LuAlHfO5 in Amm2 was studied in r²SCAN, where its E_f equals -3.6 eV atom⁻¹.